DFT results

Calculations on a neutral V_Ru center (next to 4 Nb and 8 Ru) in intermetallic TaNbRu₅Co (P4/mmm) (supercell size: 32 atoms) with mBEEF yield a density of electronic states g(E) within roughly 0.4 eV on either side of the Fermi level of 1.033 states/eV per atom.
With HSE06, we obtain for a neutral Nbᵢ center in TaNbC₂ (tantalum niobium carbide) (P6̄m2) (supercell size: 32 atoms) a density of electronic states g(E) within roughly 0.4 eV on either side of the Fermi level of 0.328 states/eV per atom.
Calculations on Ni substituting for Co in CeCo3B2 (P6/mmm) (1 in 18) with PBEsol yield a density of electronic states g(E) within roughly 0.4 eV on either side of the Fermi level of 0.789 states/eV per atom.
Calculations on Y₅CuTe₄ (yttrium copper telluride) (I4/m) with r²SCAN+SOC yield a density of electronic states g(E) within roughly 0.4 eV on either side of the Fermi level of 0.515 states/eV per atom.